Simulation summary

MgZnO2 (Pmc21) with Al on 6.25% of the Zn sites (1.3×10²¹ cm⁻³) (ordered alloy, periodic array of neutral dopants, at the undoped r2SCAN lattice, no spin-orbit coupling) was studied in TASK on r2SCAN geometries (remark: not checked against measurements), where its Fermi-surface band velocity as a fraction of the undoped band's, corrected for folding by the dopant superlattice equals 1, its spectral weight of the band crossing EF after unfolding equals 99 %, its relative Al weight in the band's Fermi-surface states equals 0.6 % and its projected weight of the undoped band on the atom to be replaced, at the Fermi surface equals 2.1 %.
Mn on Si's site in diamond cubic Si (Fd-3m) (charge +1, 2 unpaired electrons, no free-carrier scattering, 1e20 defects/cm³) was studied in HSE06 (partly with r2SCAN force constants) + T-matrix and Boltzmann transport (remark: the same calculation in r2SCAN missed its lab check on dopants that give free carriers; leaves out scattering by the defect's spin or reorientation; from a small supercell, whose images affect the defect strongly), where its κL (300 K, defect mass perturbation only) equals 133 W/m-K and its phonon thermal conductivity at room temperature with defect-induced force-constant changes but no mass difference equals 83.6 W/m-K.
Within harmonic transition-state theory on rev-vdW-DF2, the reaction Mo(NH2)(PF3)3* → Mo(NH2)(PF3)2* + PF3* on Mo/N-terminated β-Mo2N(001) (remark: this method missed its lab check on barriers; further bonds break past the saddle) is found to have a base-10 logarithm of the forward reaction rate constant in s⁻¹ at 200 °C of 1.4, a base-10 logarithm of the forward reaction rate constant in s⁻¹ at 300 °C of 3.3, a base-10 logarithm of the forward reaction rate constant in s⁻¹ at 400 °C of 4.6 and a lg(k_rev/s⁻¹) at 300 °C, site-normalised, unit coverages of 6.2.
An In atom (bonded to 5 O at 2.10 to 2.18 Å) in amorphous multicomponent oxide with In, Ga and Zn cations in a mole ratio of 2:1:3 (defect-free, quenched sample 3) was studied in HSE06 on r2SCAN geometries (remark: such values missed their lab check, which had only other elements; a learned potential made the glass), where its C_Q (e²qQ/h) of ¹¹⁵In equals 216 MHz.
a bilayer of GaSe-type Ga2SSe (S-Ga-Ga-Se from the bottom) on GaS in AbbA CbbC stacking (sites lettered from the bottom, anions in capitals, strained to a common lattice) was studied in optB86b-vdW (remark: not checked against measurements), where its valence-band maximum (VBM) vs. vacuum above the slab equals -5.800 eV and its E_CBM − E_vac (top side) equals -3.892 eV.
Aluminum incorporated on the hafnium sublattice neighboring tungsten incorporated on the hafnium sublattice in monoclinic hafnium oxide (in its lowest form at each charge) was studied in hybrid DFT (HSE06) (remark: the supercell may bias an open shell's anisotropy; not checked against measurements), where its ∂E^f/∂ε_biax, (001) plane, tensile ε > 0, q = -1, EF = VBM equals 186 meV/% and its dE^f/dε under [100] uniaxial tension, charge state -1, EF = EV equals 2 meV/%.
Gallium incorporated on the aluminum sublattice neighboring yttrium incorporated on the aluminum sublattice in corundum (alumina) (charge 0, atom: Ga with 6 O at 1.92 to 2.04 Å, part of the defect) was studied in r2SCAN ΔSCF (remark: such values missed their lab check, which had only other elements), where its Ga 2p XPS chemical shift vs. Ga on the Al site (q = 0) equals -0.16 eV, its initial-state contribution to the Ga 2p core-level shift relative to substitutional Ga on the Al site in charge state 0 equals -0.15 eV and its final-state contribution to the Ga 2p core-level shift relative to Ga on the Al site in charge state 0 equals -0.01 eV.
a single Mn adatom at a densely packed step edge of Ag(100) was studied in transition-state theory on r2SCAN+rVV10 (remark: this method missed its lab check on barriers), where its single-path rate of adatom descent at the step via the hopping mechanism at 25 °C equals 10 s⁻¹, its single-path rate of adatom descent at the step via the hopping mechanism at 100 °C equals 2200 s⁻¹, its single-path rate of adatom descent at the step via the hopping mechanism at 250 °C equals 970000 s⁻¹ and its single-path rate of adatom descent at the step via the hopping mechanism at 400 °C equals 2.9e+07 s⁻¹.
Interstitial H (charge 0; as H on metal; nearest metals Zn at 1.9 Å, Zn at 1.9 Å, In at 2.8 Å, In at 3.0 Å and Ga at 3.2 Å) in amorphous multicomponent oxide with In, Ga and Zn cations in a mole ratio of 2:3:1 was studied in hybrid DFT (HSE06) (remark: not checked against measurements; a learned potential made the glass), where its energy relative to the mean of the two neighbouring charge states, positive if this form is never stable, counting only the hydride at -1 equals 2.67 eV.
Within ωB97M-V/SMD//B3LYP-D4, the aqueous cleavage of the In-P bond of In(OH)2(H2O)-PH2 (a cluster model of InP) by HF (1 further explicit water, etchant at 1 mol/L, a path on which the metal first binds the new group) (remark: this method missed its lab check; includes the metal's uptake of water; the metal may hold too few waters) is found to have an electronic complexation energy (reactant complex minus separated reactants) of -67.9 kJ mol⁻¹, an electronic energy of TS1 relative to separated reactants, H transfer of 26.2 kJ mol⁻¹, an electronic energy of the first intermediate relative to the separated reactants (with the bond whole and no new group other than water on the metal) of -20.1 kJ/mol, an electronic energy of the second transition state (formation of the In–F bond) with respect to the isolated reactants of 3.4 kJ mol⁻¹, a relative electronic energy of intermediate 2 with the bond uncleaved and a new ligand other than water at the metal center (separated reactants = 0) of -33.3 kJ mol⁻¹ and an electronic energy change from the separated reactants to transition state 3 (In-P bond dissociation) of -29.0 kJ mol⁻¹.
Within LC-ωPBE-D3(BJ)/SMD//B3LYP-D4, the aqueous cleavage of the Si-O bond of Si(OH)3-OSi(OH)3 (a cluster model of SiO2) by HF (1 further explicit water, etchant at 1 mol/L, associative path) (remark: this method missed its lab check) is found to have a Gibbs energy change ΔG for forming the prereaction complex from the separated reactants at 25 °C of 22.2 kJ mol⁻¹, an activation free energy ΔG‡ from the isolated reactants to TS1 at 25 °C (H transfer with formation of the Si-F bond) of 70.1 kJ mol⁻¹, a Gibbs energy change from the separated reactants to the first intermediate (adduct) at 25 °C of 38.7 kJ mol⁻¹, a G_rel of the 2nd TS (H transfer, 25 °C, reference: reactants at infinite separation) of 39.5 kJ mol⁻¹, a ΔG(IM2) relative to isolated reactants (adduct, T = 25 °C) of 26.5 kJ mol⁻¹ and a Gibbs energy ΔG of transition state 3 (involving 2 hydrogen transfers) at 25 °C referenced to the reactants at infinite separation of 62.0 kJ mol⁻¹.
the second transition state for Mo–O bond breaking in MoO3 wet etching by aqueous F⁻ (cluster model MoO2(OH)-OMoO2OH) (4 further explicit waters, etchant at 1 mol/L, a path on which the metal first binds the new group; at this point: Mo-O breaks and H transfer) was studied in B3LYP-D4/C-PCM, where its Mo–O distance to the leaving group equals 2.695 angstrom and its imaginary frequency magnitude equals 659 1/cm.
A Cl atom (in Cl3Ti; bonded to Ti, and to W of the surface) of the adsorbed product of the step TiCl4 → TiCl3* + Cl* on W(110) surface with a 1/2 ML (2×1) oxygen overlayer in threefold sites (coverage 0.88 per nm²) was studied in r2SCAN ΔSCF on r2SCAN+rVV10 geometries (remark: its lab check passed, but had no case like this; the product may have lower forms), where its BE(Cl 2p3/2) relative to the Fermi edge with single-line experimental calibration equals 198.94 eV.
Within DFT (r2SCAN), an O atom (bonded to 4 In; 2.90 Å from the defect) at an O vacancy holding two H (charge 0; as two H on metals; the missing O was bonded to 4 In; nearest metals In at 1.9 Å, In at 2.1 Å, In at 2.4 Å, In at 2.6 Å and In at 3.4 Å) in a-In-Zn-O (cation ratio In:Zn = 2:1) (remark: not checked against measurements; a learned potential made the glass; with the core hole its sign may differ) is found to have an O 1s BE shift (initial state only) vs. mean O BE of the defect-free film of 0.83 eV and a change in the atom's initial-state O 1s binding energy on introducing the defect of 0.00 eV.
The reaction Si-N + H2 → Si-H + H-N of one molecule with one Si-N bond in hydrogenated amorphous silicon carbonitride (a-SiCN:H, 21 at.% H, Si46N32C26H28 cell) (at one 1.87 Å bond picked for a low transition state, with the attacked Si bonded to 3 N and 1 C, and the leaving N to 3 Si at angles of 108° and 133° to the bond) was studied in r2SCAN+rVV10 (remark: the glass is a bond-switching model; this glass's gap and easiest reactions may be those of defects), where its ΔZPE of the pre-reaction complex (vs. free molecule + bare glass) equals 0.20 eV, its zero-point energy correction to the transition-state energy relative to the free gas and the empty glass equals 0.15 eV and its ZPE correction to the reaction energy (from the gas-phase molecule and pristine glass) equals 0.31 eV.
Within PBE0-D3(BJ)/SMD//B3LYP-D4, the cleavage of the Si–O bond in Si(OH)3-OH by aqueous H3PO4 (4 further explicit waters, etchant at 1 mol/L, associative path) (remark: this method missed its lab check) is found to have an activation free energy at 25 °C (largest rise from the reactants or any earlier minimum) of 64.0 kJ mol⁻¹ and a log₁₀(k_TST/s⁻¹) per bond (25 °C, [etchant] = 1 M) of 1.6.
Within DFT (r2SCAN), an added carbon atom in amorphous Ti42Si8N50 (in one cell, at the most stable site, with nearby atoms Si 1.92, Si 1.96, Ti 2.25, Ti 2.25, Ti 2.32, Ti 2.36 Å away) (remark: a most stable site has a host atom moved to another place, and a lower one may have been missed; a learned potential made the glass) is found to have a vibrational frequency ν_min of C (lowest of 3 modes, fixed host) of 497 1/cm, a C vibrational frequency (host atoms fixed, middle of three modes) of 532 1/cm and a highest of the three normal-mode frequencies of carbon in a rigid host of 653 1/cm.
Osmium diffusion via vacancies in cobalt disilicide (CoSi2) (Fm-3m, cubic) (on Co's site, paired with a vacancy of Co, rich limits set by the pure elements or spontaneous vacancies, ignoring other compounds) was studied in optB86b-vdW on r2SCAN geometries (remark: the same calculation in r2SCAN missed its lab check; an upper bound; diffusion in real samples may be far faster), where its activation energy of diffusion with equilibrium vacancies, Co-rich equals 4.07 eV and its activation energy of diffusion with equilibrium vacancies, Si-rich equals 2.72 eV.
Within DFT (r2SCAN), tin diffusion via vacancies in Ni2Al3 (P-3m1, trigonal) (on Al's site, paired with a vacancy of Al) is found to have a Bader atomic charge of tin in the transition-state configuration of -0.09 e, a transition-state tin magnetic moment of 0 Bohr magnetons, a relaxation volume at the saddle point of 4.0 Å³, a minimum Sn-Ni distance at the transition state of 2.47 angstrom and a minimum Sn-Al distance at the transition state of 2.79 angstrom.
A Si atom (in SiH3; bonded to 3 H, and to O of the surface) of the adsorbed product of the step O-H* + SiH3(NiPr2) → O-SiH3* + HNiPr2 on (0001)-oriented 4H-SiC with a single OH attached to every outermost silicon atom (coverage 1.02 per nm²) was studied in r2SCAN+rVV10 (remark: an idealized termination; the product may have lower forms), where its shortest Si–H bond equals 1.47 angstrom, its maximum bond distance r_max(Si–H) equals 1.49 angstrom, its d(Si–O_surf) equals 1.62 angstrom and its height h above the top non-H atom of the adsorbate-free slab equals 1.6 angstrom.
Within RPBE, germanium diffusion in the Ir lattice (remark: the same calculation in r2SCAN missed its lab check) is found to have a Ge_Ir–V_Ir pair migration barrier of 2.06 eV.
Within PBEsol on HSE06 geometries, chromium incorporated on the zinc sublattice in zincite (zinc oxide) (charge +1, spin 3/2, about Cs symmetry, nucleus: Zn with 4 O at 1.95 to 2.05 Å, 3.21 Å from the atom with the most spin) is found to have a ⁶⁷Zn electric quadrupole coupling e²qQ/h of 16.5 MHz and a net spin within the atom's Voronoi cell of 0.004 electrons.
Within PBEsol ΔSCF on r2SCAN geometries, hafnium incorporated on the aluminum sublattice neighboring yttrium incorporated on the aluminum sublattice in wurtzite aluminum nitride (P6_3mc, hexagonal) (charge +1, atom: Y with 5 N at 2.15 to 3.03 Å, part of the defect) (remark: such values missed their lab check, which had only other elements) is found to have an Y 3d XPS chemical shift vs. Y on the Al site (q = 0) of 0.57 eV.
the gas-phase ligand-exchange reaction RuHCl(CO)3 + BH3 → RuH2(CO)3 + BH2Cl was studied in ωB97X-D3(BJ), where its entropy change of the reaction at 298 K and 1 bar equals 15.5 J/(mol K) and its zero-point vibrational energy contribution to the heat of reaction equals 1.3 kJ mol⁻¹.